Calculations on CsMg4P3 (space group P4/mmm) with vdW-DF3-opt1 yield an enthalpy of formation of -0.72 eV atom⁻¹.
With vdW-DF-C09, we obtain for LaGa3 (space group Pmmn) (remark: doubtful: it includes the strain energy of another functional's geometry) an enthalpy of formation of -0.56 eV atom⁻¹.
With r²SCAN, we obtain for TiAgIn (space group P63/mmc) an enthalpy of formation of -0.06 eV atom⁻¹.
Calculations on Ba2AgO3 (space group Immm) with HSE06 yield an enthalpy of formation of -1.79 eV atom⁻¹.
With SevenNet-l3i5 (machine-learned potential), we obtain for Y2PtO2 (space group I4/mmm) an enthalpy of formation of -2.48 eV atom⁻¹.
Calculations on Sc2ZnAl (space group Pmma) with r²SCAN yield an enthalpy of formation of -0.46 eV atom⁻¹.
Calculations on Y5SbAs4 (space group Immm) with rev-vdW-DF2 (remark: doubtful: it includes the strain energy of another functional's geometry) yield an enthalpy of formation of -1.51 eV atom⁻¹.
With SCAN+rVV10, we obtain for MoPd3 (space group I4/mmm) an enthalpy of formation of -0.06 eV atom⁻¹.
Calculations on In2Al2SbAs3 (space group P-4m2) with LAK yield an enthalpy of formation of -0.42 eV atom⁻¹.
Calculations on SnCo3Ge2 (space group P6/mmm) with r2SCAN+rVV10 (remark: doubtful: it includes the strain energy of another functional's geometry) yield an enthalpy of formation of -0.12 eV atom⁻¹.
With vdW-DF2, we obtain for Pt3TeS3Se2 (space group P3m1) an enthalpy of formation of -0.36 eV atom⁻¹.
Calculations on NiAu3 (space group P4/mmm) with PET-OMat-S (machine-learned potential) yield an enthalpy of formation of 0.03 eV atom⁻¹.
With MS1, we obtain for BeHg4S4Se (space group R3m) (remark: doubtful: it includes the strain energy of another functional's geometry) an enthalpy of formation of -0.23 eV atom⁻¹.
With PBEsol, we obtain for RuPt3 (space group Cmmm) an enthalpy of formation of 0.06 eV atom⁻¹.
With BEEF-vdW, we obtain for In7Sn3 (space group C2/m) an enthalpy of formation of 0.02 eV atom⁻¹.
Calculations on ScAuO (space group P4/nmm) with r²SCAN yield an enthalpy of formation of -2.33 eV atom⁻¹.